DFT results

| formula | space group | case | functional | mean distance to the nearest neighbour [Å] | distance between the film's outermost nuclei [Å] | shortest distance between two atoms [Å] |
|---|---|---|---|---|---|---|
| (001) Nb2MnSi6 surface | C222, no. 21 | 13.1 Å film | DFT (PBE) | 2.501 | 10.79 | 2.460 |